With PBEsol+D3, we obtain for a neutral oxygen vacancy (V_O) (site 3 of 4) in CSiO4 (P21) (24-atom cell, from the pure elements) (remark: doubtful: it includes the strain energy of another functional's geometry) a formation enthalpy of 5.0 eV.
With r²SCAN, we obtain for the (010) face of Cu2SnS3 (dicopper tin trisulfide) (Fdd2) (11.4 Å film) a surface energy of 0.5 J m-2.
Calculations on NaLiCa2In2F12 (P3) with HSE06 yield a formation enthalpy of -3.2 eV atom⁻¹.
With PBEsol, we obtain for Li substituting for Si in In2Si2O7 (Fd-3m) (1 in 8) a theoretical largest eigenvalue gap in the neighborhood of the Fermi level of 1.766 eV and a theoretical energy separation between the highest filled and lowest empty states of 0.000 eV.